DFT results

three-coordinate oxygen vacancy neighboring magnesium in the polar HfO₂ polymorph at a relative chemical potential Δμ(O) of −3 eV by VASP (HSE06 single points, Freysoldt) => depth of the first electron 1.66 eV, optical depth of the first electron 2.83 eV, binding energy 1.75 eV
vacancy on a four-coordinated site in ZrO₂ for Δμ(O) = −2 eV by our DFT code (r²SCAN, Freysoldt) => depth of the first electron 1.62 eV, relaxation energy of the first electron 1.15 eV, optical depth of the first electron 2.77 eV, correlation energy U 0.372 eV, binding energy 0.000 eV